Calculated properties

compound  space group  system  method  result
AgCu2  Fd-3m, No. 227  indium-on-silver substitution, 1 in every 8 substituted  rMS-RPBEl  electronic density of states near the Fermi level (within about 0.4 eV) 0.327 states/eV per atom
CoPdNi5  I4mm  neutral Pd-on-Co antisite, 35-atom cell  r²SCAN  electronic density of states near the Fermi level (within about 0.4 eV) 1.098 states/eV per atom; electron spin polarization in an energy window around EF -72.23 %; net spin magnetic moment per cell 27.99 Bohr magnetons; largest on-site spin moment 2.008 Bohr magnetons